| formula | space group | system | functional | result |
|---|---|---|---|---|
| GaIn3N4 | Cm | neutral In monovacancy, Wyckoff position 2a at (0.24, 0, 0.91), In-rich limit | r²SCAN | formation energy without structural relaxation 6.74 eV |
| ferroelectric orthorhombic hafnium(IV) oxide | - | Zr-on-Hf substitution adjacent to interstitial O | r²SCAN | metastable donor level (+1/0) above E_v 0.13 eV; metastable acceptor level (0/-1) above E_v 1.88 eV; metastable double acceptor level (-1/-2) above E_v 1.12 eV |